We ran r2SCAN+U on Ga2MoO6 in P4_2/mnm and found that its cell volume per atom is 10.3 Å3/atom.

We ran r2SCAN+rVV10 on Pr3Ag3Sb4 in I-43d and found that its cell volume per atom is 25.7 Å3/atom.

When Ag2BiCu4O8 in I4/mmm is calculated with r2SCAN, the cell volume per atom is 14.4 Å3/atom.

When BaThSbS in P4/nmm is calculated with r2SCAN+rVV10, the cell volume per atom is 32.2 Å3/atom.

We ran r2SCAN on Ti2TaRe5N12 in Amm2 and found that its cell volume per atom is 10.8 Å3/atom.

We ran r2SCAN on K2Hf2O5 in C2/m and found that its cell volume per atom is 18.1 Å3/atom.

When Mg3Hf4N8 in R-3m is calculated with r2SCAN, the cell volume per atom is 12.0 Å3/atom.

When AgZnTe2 in I-42d is calculated with r2SCAN, the cell volume per atom is 29.7 Å3/atom.